DFT results

DFT (r2SCAN) predicts that the (001) surface of K2TlVSe4 (I-42m) (15.3 Å film) has a mean nearest-neighbor separation of 2.602 angstrom, a geometric slab thickness excluding atomic radii of 14.39 angstrom and a min. internuclear distance of 2.241 angstrom.
MN15-L gives Te substituting for Se in Sc2Se (P-3m1) (1 in 9) a D(E) averaged from about 0.4 eV below to about 0.4 eV above EF of 1.026 states/eV per atom.
mTASK predicts that the HfBaP₂(112̄0) surface (R3̄m) (5.8 Å film) has an electron affinity (EA) of 2.51 eV.
DFT (r2SCAN) predicts that Pt substituting for Mn (5-fold site) in η-Mn3N2 (I4/mmm) (1 in 24) has a D(E) averaged from about 0.4 eV below to about 0.4 eV above EF of 0.272 states/eV per atom, a degree of spin polarisation around EF of 14.66 %, a total magnetization of the cell of 5.083 μB and a largest single-site spin moment (m_max) of 3.884 μB.
optPBE-vdW gives a manganese-for-magnesium substitution (Mn_{Mg}) in huanzalaite (WMgO₄) (1 in 4) (remark: doubtful: differences from other cells or methods may come from unequal k-meshes, smearings or other settings) a largest single-site spin moment (m_max) of 4.331 μB.
DFT-PBEsol predicts that a neutral calcium vacancy defect (v_{Ca}) in AlCa₃Na₃P₄ (P6₃mc) (44-atom cell, from the pure elements) has a formation energy E_f of 4.29 eV.
SG4 gives Ga₉Ir₂Ba (P6/mmm) a D(E) averaged from about 0.4 eV below to about 0.4 eV above EF of 0.201 states/eV per atom.
DFT-PBEsol gives the ZnCuRhHf(1 1 0) surface (F4̄3m) (8.7 Å film) a workfunction of 4.49 eV.
r2SCANh predicts that a neutral Ag-on-Se antisite in Ba2Ag2SeTeF2 (P4mm) (32-atom cell) has a calculated HOMO-LUMO gap of 0.000 eV and a largest single-site spin moment (m_max) of 0.063 μB.
r2SCAN+D3(BJ)-ATM gives the Al₂SrAs₂(112̄0) surface (P6₃/mmc) (8.0 Å film) an electron affinity (EA) of 3.15 eV.
DFT-PBEsol predicts that a neutral tungsten vacancy defect (v_{W}) in Pd₂W (Immm) (27-atom cell, Pd-rich) has a formation energy E_f of 1.78 eV.
DFT-PBEsol predicts that the Ru₆Nb₂TaTi₃(101̄0) surface (P3̄m1) (7.6 Å film) has a workfunction of 3.92 eV.
DFT (LDA) predicts that the ordered Cd₀.₈Hg₀.₂Se(1 0 0) surface (I4̄m2) (6.5 Å film) has an electron affinity (EA) of 4.31 eV.
DFT-PBEsol predicts that the ZrMgSb(0 0 1) surface (P4/nmm) (14.7 Å film) has an E_surf of 0.66 J m-2.
mBEEF gives HfNa₂I₆ (R3̄) a reciprocal of the direction-averaged inverse hole effective mass of 0.835 m0.
DFT-PBEsol predicts that the (010) surface of V2TaNbO8 (Immm) (9.8 Å film) has a D(E) averaged from about 0.2 eV below to about 0.2 eV above EF of 0.432 states/eV per atom, a degree of spin polarisation around EF of 55.71 % and a largest single-site spin moment (m_max) of 1.713 μB.
r2SCAN+rVV10 predicts that an iodine-for-selenium substitution (I_{Se}) in CdAg₂SiS₃Se (Cm) (1 in 4) (remark: doubtful: it includes the strain energy of another functional's geometry) has a substitutional energy of 1.44 eV.
DFT (r2SCAN) gives the VCa₂O₄(0 1 0) surface (Pbam) (13.7 Å film) an electron affinity (EA) of 1.81 eV.
hybrid DFT (HSE06) predicts that InHgPSe (R3m) has a cell parameter a of 4.238 angstrom, a lattice parameter c of 21.09 angstrom, a ρ of 6.460 g/cm^3, a mean nearest-neighbor separation of 2.541 angstrom and a min. internuclear distance of 2.486 angstrom.
hybrid DFT (HSE06) gives a neutral selenium vacancy defect (v_{Se}) in Al₂SSe₂ (Imm2) (45-atom cell, from the pure elements) a formation energy E_f of 3.94 eV.
DFT-PBEsol predicts that Cs₃H₂F (I4/mmm) has an incompressibility of 14 GPa.
DFT-PBEsol gives a tellurium-for-antimony substitution (Te_{Sb}) in Ga₃NPSb (C2) (1 in 5) (remark: doubtful: it relaxed to a cell whose proportions differ from the given one's by over 8%) a substitutional energy of -0.14 eV.
HSE03 predicts that a hafnium-for-platinum substitution (Hf_{Pt}) in A15 PtNb₃ (1 in 8) has a D(E) averaged from about 0.4 eV below to about 0.4 eV above EF of 0.820 states/eV per atom.
hybrid DFT (HSE06) gives a germanium-for-copper substitution (Ge_{Cu}) in chalcopyrite CuBS₂ (1 in 8) (remark: doubtful) a total magnetization of the cell of 0.500 μB and a largest single-site spin moment (m_max) of 0.122 μB.